otherwise H-covered Si(001)-2×1, with one P atom in the nearest like top site that isn't bonded to the site, reaction SiHCl3(g) → SiHCl2* + Cl* (dissociative adsorption) at the two atoms of one dimer (bare Si and bare Si), no H on P, 2.36 nm² cell | rev-vdW-DF2//r2SCAN+rVV10 (remark: r2SCAN+rVV10 missed its lab check on barriers) | transition-state energy relative to the adsorbed state 0.19 eV | energy of the transition state above the separated reactants -0.20 eV | reverse barrier 2.08 eV | energetic span δE, max(Ej − Ei) with state j after state i 0.19 eV
clean TiN(100), reaction Ru(EtCp)2 → C14H17Ru* + H* (by C-H scission, with the H going to the surface's N; Ru(EtCp)2 = bis(ethylcyclopentadienyl)ruthenium), lateral cell area: 1.16 nm² | optB88-vdW//r2SCAN+rVV10 (remark: r2SCAN+rVV10 missed its lab check on barriers; crowded by its periodic images; its electronic state is in doubt) | ΔE‡ (from the adsorbed state) 1.06 eV
a-Al2O3 slab with 7.2 surface OH per nm², reaction O-H* + Si3H8 → O-SiH(SiH3)2* + H2, lateral cell area: 1.11 nm² | ωB97M-V//r2SCAN+rVV10 (remark: r2SCAN+rVV10 missed its lab check on barriers; a higher saddle may lie on the way; includes a surface proton's move; one patch of a glass that a learned potential made; other bonds change too; the slab has a lower form) | ΔE‡ (from the adsorbed state) 1.24 eV
(110) face of germanium capped with chlorine atoms, reaction SiCl2(g) + Cl* → SiCl3* (insertion in a surface bond) at a surface Ge atom, 1.36 nm² slab cell | ωB97M-V//r2SCAN+rVV10 with a CCSD(T) cluster correction (remark: not checked against measurements; includes the strain of a crowded layer) | transition-state energy relative to the adsorbed state 0.73 eV | energy of the transition state above the separated reactants 0.34 eV | reverse barrier 2.01 eV | energetic span δE, max(Ej − Ei) with state j after state i 0.73 eV
a-HfO2 slab with 6.7 surface OH per nm², reaction C3H9OSi* + H* → C3H10OSi at a full inhibitor layer of methoxytrimethylsilane (bound by SiMe3(OMe) + H* → SiC3H9* + CH4O; 2.5 per nm²), lateral cell area: 1.19 nm² | HSE06-D3(BJ)//r2SCAN+rVV10 (remark: r2SCAN+rVV10 missed its lab check on layers' densities and losses; one patch of a glass that a learned potential made) | activation barrier 0.79 eV | ΔE_rxn (adsorbed products) 0.78 eV | reaction energy including product desorption 2.31 eV | desorption energy of the gaseous by-product 1.53 eV
Si(111), with one H on each top Si atom, etch step (*Si)3SiH + HBr(g) → (*Si)2SiHBr + *SiH (HBr breaking the Si-Si back bond), 1.15 nm² cell | rev-vdW-DF2//r2SCAN+rVV10 (remark: r2SCAN+rVV10 missed its lab check on barriers) | ΔE‡ relative to the adsorbed state 1.47 eV | ΔETS (relative to the separated reactants) 1.32 eV | reverse barrier 1.33 eV | highest overall barrier between any state and a later state on the energy profile 1.47 eV
a-SiO2 slab with 4.1 surface OH per nm², reaction O-H* + AlMe2(OiPr) → O-AlMe(OiPr)* + CH4 (AlMe2(OiPr) = isopropoxodimethylaluminium), lateral cell area: 1.45 nm² | HSE06-D3(BJ)//r2SCAN+rVV10 (remark: r2SCAN+rVV10 missed its lab check on barriers; one patch of a glass that a learned potential made; the adsorbed and transition states count from slightly different forms of the surface; the slab has a lower form) | ΔE‡ (from the adsorbed state) 0.70 eV
a-Si3N4 with 4.3 NH2/nm² and 4.3 NH/nm², reaction C4H11N* → C4H8 + H2N* + H* at a full inhibitor layer of butylamine (bound by BuNH2 → C4H11N*; 1.7 per nm²), lateral cell area: 1.16 nm² | rev-vdW-DF2//r2SCAN+rVV10 (remark: r2SCAN+rVV10 missed its lab check on layers' densities and losses; its edge-sharing tetrahedra may be unusually reactive; one patch of a glass that a learned potential made; other bonds change too; the initial surface has a lower form; the slab has a lower form) | activation barrier 1.22 eV | ΔE_rxn (adsorbed products) -0.50 eV | reaction energy including product desorption -0.06 eV